Crystal  Symmetry  Theory  Result
Ti2COF  No. 156  r2SCAN+rVV10  hyperbolic bandwidth 0.79 eV; C* 5; L* colour parameter 66; a* (redness/greenness) 0.00; b* component in CIE L*a*b* color space 5; minimum ħω_p over polarizations 0.74 eV
ordered GeBr0.5Cl3.5  No. 6  rev-vdW-DF2  cell volume per atom 30 Å³ per atom
Lu5Ge3  No. 193  DFT-r2SCAN  density 9.96 g/cm^3; energy above the lowest-energy combination of other phases -65 meV/atom; E_coh 5.03 eV/atom; total DOS at the Fermi energy 0.43 per eV per atom
Tl5Se3  No. 166  DFT-PBEsol  cell volume per atom 29 Å³ per atom
Na3BN2  No. 136  DFT-r2SCAN  net spin moment 0.0 μB per atom
SrCaNH  R3m  DFT-r2SCAN  net spin moment 0.0 μB per atom
Cu2SrLi2As2  No. 166  DFT-r2SCAN  ρ(300 K) 56 μΩ-cm
RhReZr2  No. 225  DFT-r2SCAN  theoretical VBM–CBM gap 0.0 eV